Within ωB97M-V/C-PCM//B3LYP-D4, the aqueous cleavage of the Si-Si bond of SiH3-SiH3 (a cluster model of silicon) by HF with HCl (3 further explicit waters, etchant at 1 mol/L, its parts already together, direct path with no adduct) (remark: this method missed its lab check; the change with temperature is unreliable) is found to have a common logarithm of the transition-state theory (TST) rate per bond per second with 1 molar pre-associated etchant at 80 °C of -6.2. Within ωB97M-V/C-PCM//B3LYP-D4, Ge–O bond cleavage in Ge(OH)₂F-OSiH₃, a cluster model of oxidized SiGe, via acidic hydrolysis with H₃O⁺ in aqueous solution (plus 3 explicit H2O, etchant conc. 1 M, proceeding associatively) (remark: this method missed its lab check; the change with temperature is unreliable; probably too high, as the hydronium must stay beside the bond) is found to have a per-bond log10 TST rate (rate in s⁻¹) for 1 M etchant at T = 80 °C of 2.5 and a per-bond log10 TST rate (rate in s⁻¹) for 1 M etchant at T = 160 °C of 2.3. the aqueous cleavage of the Si-O bond of SiF2-O in the ring SiF2O(SiH2O)3 (a cluster model of SiO2) by F⁻ (plus 3 explicit H2O, etchant conc. 1 M, proceeding associatively) was studied in PBE0-D3(BJ)/SMD//B3LYP-D4 (remark: this method missed its lab check; the change with temperature is unreliable), where its per-bond log10 TST rate (rate in s⁻¹) for 1 M etchant at T = 80 °C equals 4.5. Within r²SCAN-D4/SMD//B3LYP-D4, the aqueous cleavage of the Si-O bond of Si(C3H7)(OH)2-OSiH3 (a cluster model of a low-k film or a silane's monolayer) by HF (plus 3 explicit H2O, etchant conc. 1 M, proceeding associatively) (remark: this method missed its lab check; the change with temperature is unreliable) is found to have a per-bond log10 TST rate (rate in s⁻¹) for 1 M etchant at T = 80 °C of 2.5. NH₃-promoted Si–N hydrolysis of the silicon nitride model cluster Si(NH₂)₃-N(SiH₃)₂ in water (plus 3 explicit H2O, etchant conc. 1 M, proceeding associatively) was studied in r²SCAN-D4/SMD//B3LYP-D4 (remark: this method missed its lab check; the change with temperature is unreliable; ωB97M-V's Si-N barriers are far below those from measured etch rates), where its per-bond log10 TST rate (rate in s⁻¹) for 1 M etchant at T = 80 °C equals 3.2. Within LC-ωPBE-D3(BJ)/SMD//B3LYP-D4, the Si-O hydrolysis step in acidic wet etching of low-k OSG (modeled by the Si(CH₃)₃-OSiH₃ cluster) with aqueous H₃O⁺ (3 more waters included explicitly, 1 mol dm⁻³ etchant, proceeds directly with no adduct) (remark: this method missed its lab check; the change with temperature is unreliable; probably too high, as the hydronium must stay beside the bond) is found to have a per-bond log10 TST rate (rate in s⁻¹) for 1 M etchant at T = 80 °C of -2.7 and a per-bond log10 TST rate (rate in s⁻¹) for 1 M etchant at T = 160 °C of -1.3. the aqueous cleavage of the Si-O bond of Si(OSi(OH)3)(OH)2-OSi(OH)3 (a cluster model of SiO2) by H3PO4 (plus 3 explicit H2O, etchant conc. 1 M, proceeding associatively) was studied in PBE0-D3(BJ)/SMD//B3LYP-D4 (remark: this method missed its lab check; the change with temperature is unreliable), where its per-bond log10 TST rate (rate in s⁻¹) for 1 M etchant at T = 80 °C equals 2.2 and its per-bond log10 TST rate (rate in s⁻¹) for 1 M etchant at T = 160 °C equals 1.9. Within ωB97M-V/C-PCM//B3LYP-D4, the hydrolysis in liquid water of the Si–C linkage of a SiF₃-CH₃ cluster representing a low-dielectric-constant organosilicate (extra explicit H2O: 2, medium: pure water, mechanism: associative) (remark: this method missed its lab check; the change with temperature is unreliable) is found to have a log10 of the Eyring rate constant per bond (s⁻¹) in pure water at 80 °C of -12.7 and a log10 of the Eyring rate constant per bond (s⁻¹) in pure water at 160 °C of -9.7. Within LC-ωPBE-D3(BJ)/SMD//B3LYP-D4, the aqueous cleavage of the Si-N bond of Si(NH2)3-N(CH3)SiH3 (a cluster model of SiCN) by water (3 further explicit waters, in pure water, associative path) (remark: this method missed its lab check; the change with temperature is unreliable; probably overstates the barrier, as another protonated group would leave first; ωB97M-V's Si-N barriers are far below those from measured etch rates) is found to have a log10 of the Eyring rate constant per bond (s⁻¹) in pure water at 80 °C of -1.9 and a log10 of the Eyring rate constant per bond (s⁻¹) in pure water at 160 °C of 0.3. Within PBE0-D3(BJ)/SMD//B3LYP-D4, hydrolysis of the Si–Ge bond in the SiGe cluster model Si(OH)₃-GeH₃ by H2O in aqueous solution (extra explicit H2O: 3, medium: pure water, mechanism: associative) (remark: this method missed its lab check; the change with temperature is unreliable; ωB97M-V's barriers for Ge and SiGe are far above those from measured etch rates) is found to have a log10 of the Eyring rate constant per bond (s⁻¹) in pure water at 80 °C of 0.1 and a log10 of the Eyring rate constant per bond (s⁻¹) in pure water at 160 °C of 0.8. Si–Cl bond rupture in liquid water by H2O attack on SiH(SiH₃)₂–Cl (a model cluster for halogen-etched Si) (extra explicit H2O: 3, medium: pure water, mechanism: associative) was studied in ωB97M-V/C-PCM//B3LYP-D4 (remark: this method missed its lab check; the change with temperature is unreliable; rough, as its top isn't a saddle), where its log10 of the Eyring rate constant per bond (s⁻¹) in pure water at 80 °C equals 6.6 and its log10 of the Eyring rate constant per bond (s⁻¹) in pure water at 160 °C equals 6.5. Within ωB97M-V/C-PCM//B3LYP-D4, aqueous-phase scission of the niobium–oxygen bond in NbO(OH)₂-ONbO(OH)₂ (a molecular model for Nb₂O₅) by HF (3 additional explicit water molecules, 1 M etchant, pathway in which the metal first binds the incoming group) (remark: this method missed its lab check; the change with temperature is unreliable; a lower path may exist; the metal has fewer neighbors than in many solids, so may react far more easily than its film; the metal may hold too few waters; ωB97M-V's barriers on metals are below measured ones; forms with a further bridge, which can be much lower, were left out) is found to have a per-bond log10 TST rate (rate in s⁻¹) for 1 M etchant at T = 80 °C of -0.4.